Q: What does DFT (PBEsol) give for a single Ru adatom on Ru(0001) with 1.5% in-plane biaxial tension (remark: not checked against measurements)?
A: The Ea for hopping along the fast-diffusion direction is 0.624 eV.

Task: estimate the RPBE result for an isolated Cr adatom on Ir(111) (remark: the same calculation in r2SCAN+rVV10 missed its lab check on barriers).
Answer: Ea for hopping along the fast-diffusion direction 0.185 eV